Computed values

With RPBE ΔSCF on r2SCAN+rVV10 geometries, we obtain for a surface Ta atom (bonded to 10 Ta, and to F of the adsorbate; 0.1 Å above the adsorbate-free surface's top heavy atom; one of 4 alike) beside reacted XeF2 (split into Xe (with no bond to the surface) and 2 × F (on Ta)) on uncovered (110) face of tantalum (coverage 0.81 per nm²) (remark: its lab check passed, but had no case like this; other products may be lower) a core-level Ta 4f7/2 binding energy (from the Fermi level, calibrated to one measured line) of 22.16 eV and a core-level Ta 4f7/2 binding-energy shift (relative to the substrate's own line) of 0.59 eV.
Calculations on a surface Ta atom (bonded to 5 N, and to O of the adsorbate; 0.7 Å below the adsorbate-free surface's top heavy atom; one of 2 alike) beside intact adsorbed W(CO)6 on distorted cubic TaN(100) without adsorbates (coverage 0.65 per nm²) with RPBE ΔSCF on r2SCAN+rVV10 geometries (remark: its lab check passed, but had no case like this; the thin slab distorts; the surface is metastable, as it has a lower form; a lower magnetic state wasn't used; the slab is probably too thin, so it may be 0.4 eV off; its calibration, in a metal, may not carry over) yield a core-level Ta 4f7/2 binding energy (from the Fermi level, calibrated to one measured line) of 23.94 eV.